| compound | symmetry | system | method | remark | result |
|---|---|---|---|---|---|
| Li2Si | R-3m | - | r²SCAN | - | lattice constant a 4.339 Å; lattice constant c 18.45 Å |
| CaPd3O4 | Pm-3n | H substituting for O, 1 in 16 | MS2 | doubtful: it includes the strain energy of another functional's geometry | substitution energy 2.99 eV |
| (101̄0)-oriented SnGe surface | P3̄m1, No. 164 | film thickness: 11.1 Å, termination: H | revPBE+D3(BJ) | doubtful | density of states within about 0.2 eV of the Fermi level 0.051 states/eV per atom |
| Cd₅Zn₂S₇ | R3m, No. 160 | - | MACE-MPA-0 (machine-learned potential) | - | elastic constant C44 14.04 GPa; Poisson's ratio (Hill average) 0.354 |
| HfZrSi2O8 | I-4m2 | Al substituting for Si (site 2 of 2), 1 in 6 | GGA-PBE | doubtful: it includes the strain energy of another functional's geometry | substitution energy 2.47 eV |
| aluminium oxide | - | (0001)-cut slab, ≈11 Å thick, Al → Y substitution at the outermost Al sites | GGA-PBEsol | - | electron affinity 1.08 eV |
| SnSiC₂ | P4̄m2, No. 115 | - | LAK | - | energy of mixing from SnC and SiC in the F-43m structure 139.4 meV/atom |
| BaSrZrTiO6 | Pmmm | - | revPBE | doubtful: the cell and its end members may not have kept one structure | energy of mixing from Ba2ZrTiO6 and Sr2ZrTiO6 in the P4/mmm structure 2.501 meV/atom |